Crystal & Space group & System & Theory & Remark & Activation energy for Ni-vacancy-mediated diffusion at equilibrium under Ni-rich conditions, referenced to the most stable site [eV] & Equilibrium activation energy for diffusion by the Ni vacancy mechanism, relative to its most stable site (Al-rich limit) [eV] \\
\hline
Al1 Ni1 & Pm-3m, #221 & Mo dissolved, rich limits set by the pure elements or spontaneous vacancies, ignoring other compounds & optB86b-vdW on r2SCAN geometries & the same calculation in r2SCAN missed its lab check; this route is in doubt & 4.39 & 2.40 \\